{"compound": "Pt₄Pd₂Mg₂B", "space_group": "#139", "method": "DFT (LDA)", "remark": "doubtful: it includes the strain energy of another functional's geometry", "energy of mixing from Mg2Pt6B and Mg2Pd6B in the Fm-3m structure [meV/atom]": -15.47}
{"compound": "PtPd₅Mg₂B", "space_group": "#107", "method": "DFT (LDA)", "remark": "doubtful: it includes the strain energy of another functional's geometry", "energy of mixing from Mg2Pt6B and Mg2Pd6B in the Fm-3m structure [meV/atom]": -7.986}